Calculated properties

With RPBE//r2SCAN+rVV10, we obtain for the reaction H* → H(g) (desorption of a radical) at a surface As adatom on otherwise clean InAs(111)B-2×2 (an adjacent As free of adsorbates, cell area 1.92 nm²) (remark: not checked against measurements; includes a rearrangement of the surface; the surface rearranged as it relaxed) a desorption energy of 1.22 eV.
With DFT (r2SCAN), we obtain for vacancy-mediated migration of Mn in trigonal Nb<sub>2</sub>N (niobium subnitride) (P-31m) (substitutional on the Nb site, paired with V_Nb) (remark: this method missed its lab check) an activation energy of diffusion at a fixed vacancy concentration of 2.84 eV.
With hybrid DFT (HSE06), we obtain for a complex of Ca replacing Al and Ca replacing Al in 2H-aluminium nitride (charge 0, spin 1, about C1 symmetry, nucleus: Ca with 5 N at 2.16 to 2.70 Å, part of the defect, 2.27 Å from the atom with the most spin) a quadrupole coupling eQVzz/h of ⁴³Ca of 3.56 MHz, a field-gradient asymmetry η of 0.83, a net spin on the atom (in its Voronoi cell) of 0.052 electrons, a net s spin on the atom (in its PAW sphere) of 0.002 electrons, a net p spin on the atom (in its PAW sphere) of 0.016 electrons and a net d spin on the atom (in its PAW sphere) of 0.034 electrons.
With ωB97M-V//r2SCAN+rVV10, we obtain for the reaction Al* + NMe3(g) → Al(NMe3)* at a top Al atom (originally bonded to 5 F) on α-AlF<sub>3</sub>(01-12) at its fivefold-coordinated site (1.92 nm^2 surface supercell) (remark: not checked against measurements) a reaction energy of the ligand's uptake of -1.89 eV.
Calculations on gaseous SiCl3(hmds)⁺ (doublet, cation of: (bis(trimethylsilyl)amino)trichlorosilane) with ωB97X-D3(BJ) yield a Si-Cl distance (center to ligand) of 2.004 Å, a Si-N distance (center to ligand) of 1.784 Å, a smallest Cl-Si-Cl angle (at the central atom) of 108 degrees, a largest Cl-Si-Cl angle (at the central atom) of 115 degrees, a smallest Cl-Si-N angle (at the central atom) of 105 degrees and a largest Cl-Si-N angle (at the central atom) of 114 degrees.
With r2SCAN+rVV10, we obtain for AsH3 adsorbed on bare Pd(111) (coverage 0.95 per nm², intact) (remark: at best metastable, as a reacted form is lower in r2SCAN+rVV10) a net Bader charge on the adsorbate of 0.28 e and a work function change on adsorption of -0.54 eV.
Calculations on a Zn atom (bonded to 2 C, and to 2 O of the surface) of intact adsorbed ZnEt2 on OH-terminated m-ZrO<sub>2</sub>(-111) (4.5 bridging OH nm⁻²) (adsorption density 0.75 nm⁻²) with r2SCAN+rVV10 (remark: a bond of the surface opens) yield a shortest bond length Zn-C of 1.99 Å, a longest bond length Zn-C of 2.06 Å, a shortest bond length Zn-O (to the surface) of 2.07 Å, a longest bond length Zn-O (to the surface) of 2.14 Å and a height above the adsorbate-free surface's top heavy atom of 0.9 Å.
Calculations on the reaction AsH3(g) → AsH2* + H* (dissociative adsorption; AsH2 goes to the Ga atom and H to the As atom) at two bonded surface atoms (bare Ga and bare As) on clean GaAs(110), strained by +3.0% in its plane (1.44 nm² cell) with RPBE//r2SCAN+rVV10 (remark: r2SCAN+rVV10 missed its lab check on barriers) yield an activation barrier (from the adsorbed state) of 1.10 eV, a transition-state energy (relative to the separated reactants) of 1.03 eV and a reverse barrier of 1.23 eV.